At the r2SCAN+rVV10+SOC level, tetragonal barium gold tin germanide (Ba2Au3Sn4Ge) (#115) shows a mean density of states in a window of roughly ±0.4 eV centred on EF of 0.355 states/eV per atom.

According to r2SCAN+SOC, a 2D sheet of monoclinic hafnium zirconium titanium telluride (HfZr2TiTe8) (#10) (2 layers) (remark: doubtful) has a mean density of states in a window of roughly ±0.2 eV centred on EF of 0.221 states/eV per atom.

According to DFT (PBEsol), a substitutional silver impurity at the cadmium site in monoclinic intermetallic Cs4CdZnPb2 (#12) (1 in 4) (remark: doubtful: the moment doesn't fit the electron count, so bands are partly filled on this k-mesh) has a total spin moment ms of the cell of 0.750 μB and a highest spin magnetic moment among all atomic sites of 0.061 μB.

According to PBEsol+DMFT, trigonal manganese palladium oxide (MnPd2O6) (#162) has a highest long-lived on-site d-electron moment in the paramagnetic (PM) phase of 2.939 μB and a maximum instantaneous local moment of a d shell of 3.136 μB.

According to MS0, the (11-20) surface of VWAl (P3m1) (4.3 Å film) has a vacuum work function of 4.5 eV.

At the DFT (LDA) level, monoclinic sodium cobalt tin oxide (Na2CoSnO4) (#10) shows a theoretical energy gap between occupied and unoccupied states of 0.000 eV.

At the hybrid DFT (HSE06) level, orthorhombic BiPO4 (100) (#63) (3.5 Å film) shows an electron affinity χ of 3.6 eV.

According to hybrid DFT (HSE06), a substitutional phosphorus impurity at the oxygen site (site 3 of 4) in monoclinic calcium zirconium titanium oxide (CaZrTi2O7) (#5) (1 in 21) has a theoretical widest band gap in the vicinity of the Fermi level of 1.868 eV, a theoretical energy gap between occupied and unoccupied states of 1.868 eV, a total spin moment ms of the cell of 1 μB and a highest spin magnetic moment among all atomic sites of 0.461 μB.

According to hybrid DFT (HSE06), orthorhombic intermetallic CuCo2Sn2 (#51) has a mean density of states in a window of roughly ±0.4 eV centred on EF of 0.195 states/eV per atom, a spin polarization near EF of 21.09 % and a highest spin magnetic moment among all atomic sites of 1.635 μB.

At the HISS level, the (110) surface of ZrRhAu (I4mm) (12.1 Å film) (remark: doubtful: it includes the strain energy of another functional's geometry) shows a surface energy σ of 1.5 J m-2.

According to OFR2, C15 TaV2 (remark: doubtful: it includes the strain energy of another functional's geometry) has a heat of formation of -0.1 eV/atom.

At the DFT (r2SCAN) level, hexagonal V4AuC2S (#187) shows a heat of formation of -0.7 eV/atom.